When glide on (001) with slip vector 1/2[110] in GaSb (space group F-43m, no. 216) (interplanar spacing 1.53 Å at the slip plane) is calculated with HSE06 on r²SCAN geometries (remark: not checked against measurements), the unstable stacking fault energy γ<sub>usf</sub> with relaxation only normal to the slip plane is 1675 mJ/m².
When the elementary step Al(CH<sub>3</sub>)Cl<sub>2</sub>* + * → Al(CH<sub>3</sub>)Cl* + Cl* on Ni(111) is calculated with r²SCAN+rVV10//rev-vdW-DF2 (remark: the same calculation in rev-vdW-DF2 missed its lab check), the E<sub>a</sub>,app (from the gas-phase reactant) is -2.11 eV.